Computed values

Formula  Symmetry  Functional  Mean interband ε2 from 800 to 2500 nm
Ag5Se (silver selenide)  P-62m  r2SCAN  23
intermetallic YbZnSn  P6_3mc  r2SCAN  21
Ba2Sr3Ge3Si4  P-62m  r2SCAN  13
intermetallic TaCo3  I4/mmm  r2SCAN  37
intermetallic TaPd4Pt  C2/m  r2SCAN  47
Ba2CaPt4Sb3 (barium calcium platinum antimonide)  P-4m2  r2SCAN+rVV10  22
SrRh3Si7 (strontium rhodium silicide)  R-3c  r2SCAN  20
intermetallic Ir4ZnAl3  R-3m  r2SCAN  15
CaRuRhSi2 (calcium ruthenium rhodium silicide)  I-4m2  r2SCAN  19
intermetallic Sc2Rh4ZnIn  P4/mmm  r2SCAN  35
intermetallic Sc3RhIn2Al3  P-62m  r2SCAN  29
intermetallic SrLa2Zn2Ga2  R-3m  r2SCAN  33